First-principles data

HSE06 run on rhombohedral KTe4 (space group No. 148) finished: theoretical minimum direct band gap = 0.70 eV
HSE06 run on RbLu2OF5 (space group I-4m2) finished: theoretical minimum direct band gap = 6.67 eV
HSE06 run on Cs2S (space group Pbca) finished: theoretical minimum direct band gap = 2.98 eV
HSE06 run on trigonal TaVI6 (space group No. 162) finished: theoretical minimum direct band gap = 0.80 eV
r²SCAN run on wurtz-kesterite Li2CoSnS4 finished: theoretical minimum direct band gap = 1.68 eV [lab value: band gap 2.42 eV (monoclinic)]
HSE06 run on rhombohedral PdPtSnO6 (space group No. 146) finished: theoretical minimum direct band gap = 2.99 eV
HSE06 run on trigonal CaMgZnBi2 (space group No. 156) finished: theoretical minimum direct band gap = 0.18 eV
HSE06 run on orthorhombic Hg2Au4S3 (space group No. 72) finished: theoretical minimum direct band gap = 1.33 eV
HSE06 run on monoclinic Cs2NiSe6 (space group No. 12) finished: theoretical minimum direct band gap = 1.39 eV
r²SCAN run on hexagonal FeGaS3 (space group No. 186) finished: theoretical minimum direct band gap = 1.04 eV
r²SCAN run on orthorhombic CrSbO3 (space group No. 62) finished: theoretical minimum direct band gap = 1.78 eV
PBE run on PbI2 (space group Cmcm) finished: theoretical minimum direct band gap = 1.62 eV [lab value: PbI2 (hexagonal, P-3m1): band gap 2.57 eV]
HSE06 run on rhombohedral ordered Cs0.5K0.5I (space group No. 166) finished: theoretical minimum direct band gap = 4.94 eV
r2SCAN+U run on monoclinic TlMnF4 (space group No. 15) finished: theoretical minimum direct band gap = 2.10 eV
HSE06 run on cubic KScO2 (space group No. 227) finished: theoretical minimum direct band gap = 4.48 eV
r²SCAN run on rhombohedral ordered Mg0.5Hg0.5O (space group No. 166) finished: theoretical minimum direct band gap = 2.86 eV
HSE06 run on BaAu2Se2 (space group I41/amd) finished: theoretical minimum direct band gap = 2.23 eV
HSE06 run on triclinic BaGa2GeSe6 (space group No. 1) finished: theoretical minimum direct band gap = 2.88 eV [lab value: BaGa2GeSe6 (R3): band gap 2.81 eV]
HSE06+D3 run on CdZnCl4 (space group P2/c) finished: theoretical minimum direct band gap = 5.28 eV, crystallographic density Dx = 3.93 g/cm^3
HSE06 run on trigonal KNaThF6 (space group No. 147) finished: theoretical minimum direct band gap = 9.44 eV
HSE06 run on CaMgCu2As2 (space group P-3m1) finished: theoretical minimum direct band gap = 0.85 eV
HSE06 run on monoclinic In2Te3 (space group No. 9) finished: theoretical minimum direct band gap = 1.35 eV, crystallographic density Dx = 5.45 g/cm^3 [lab value: In2Te3 (F-43m): smallest direct gap 1.14 eV (298 K); In2Te3 (β, F-43m): density 5.73 g/cm³ (300 K)]
HSE06 run on MgZrF6 (space group Fm-3m) finished: theoretical minimum direct band gap = 9.23 eV, crystallographic density Dx = 2.99 g/cm^3
r2SCAN+U+rVV10 run on hexagonal Rb3Mn2Br7 (space group No. 173) finished: theoretical minimum direct band gap = 3.83 eV
HSEsol run on tetragonal Cs2CuInBr6 (space group No. 123) finished: theoretical minimum direct band gap = 0.68 eV, crystallographic density Dx = 4.99 g/cm^3, formation energy with respect to competing phases = 67 meV per atom
r2SCAN+rVV10 run on monoclinic UBr2Cl (space group No. 11) finished: theoretical minimum direct band gap = 1.20 eV
HSE06 run on Cs2Sb (space group I4/m) finished: theoretical minimum direct band gap = 0.44 eV
HSE06 run on cubic Li3Bi finished: theoretical minimum direct band gap = 1.63 eV
r2SCANh run on Bi2HfO4Br2 (space group I4/mmm) finished: theoretical minimum direct band gap = 3.88 eV, crystallographic density Dx = 8.41 g/cm^3, formation energy with respect to competing phases = 77 meV per atom
r2SCAN+U run on hexagonal BaVO3 (space group No. 194) finished: theoretical minimum direct band gap = 0.86 eV
r²SCAN run on Sr2Ta2Mo2O13 (space group Fmm2) finished: theoretical minimum direct band gap = 2.16 eV
r2SCANh run on tetragonal ordered Mg0.8Cd0.2S (space group No. 119) finished: theoretical minimum direct band gap = 3.86 eV, crystallographic density Dx = 2.66 g/cm^3, formation energy with respect to competing phases = 27 meV per atom